Calculated properties

| Crystal | System | Theory | Remark | log10 of the net rate per site in s⁻¹ at 150 °C, ignoring competing reactions | log10 of the net rate per site in s⁻¹ at 250 °C, ignoring competing reactions | log10 of the net rate per site in s⁻¹ at 350 °C, ignoring competing reactions |
|---|---|---|---|---|---|---|
| amorphous SiO2 with 4.1 OH per nm² | reaction O-H* + HfCp(OMe)3 → O-Hf(C5H5)(OMe)2* + MeOH (HfCp(OMe)3 = (cyclopentadienyl)trimethoxohafnium) at a full inhibitor layer of (dimethylamino)trimethylsilane (bound by SiMe3(NMe2) + H* → SiC3H9* + C2H7N; 2.8 per nm²), less one molecule per cell,, 1.45 nm² cell, gas at 10 Pa | transition-state theory on r²SCAN+rVV10 | not checked against measurements; one patch of a glass that a learned potential made; the slab has a lower form; with estimated vibrations | 2.6 | 1.1 | 0.1 |